Si(100)-(2×1):H with one H bonded to each Si of every dimer, band of the rock of CH3 bonded to Si (mixed with the antisymmetric Si-C stretch of CH3 bonded to Si; the 2nd highest in wavenumber of 3 such; 2 modes per cell) at the reacting site after the step Si-H* + SiMe3(NMe2) → Si-SiMe3* + HNMe2, 1.2 nm² cell by r2SCAN+rVV10 (remark: the product may have lower forms) => intensity-weighted centroid of the harmonic frequencies 743 1/cm
α-cristobalite SiO2(101) with 4.9 single silanols per nm², band of the torsion of OH bonded to Si (mixed with the bend of HfH bonded to five C, N and O; the lower in wavenumber of 2 such; one mode per cell) at the reacting site after the step O-Hf(C5H5)(NMe2)2* → O-HfH(C5H5)(NMe2)* + MeN=CH2 (earlier: HfCp(NMe2)3 binds at O-H and loses NMe2 as HNMe2), 1.6 nm² cell by GGA-PBEsol (remark: such values missed their lab check in r2SCAN+rVV10; the product may have lower forms; less sure, as it couples to atoms that were held) => harm. freq. 481 1/cm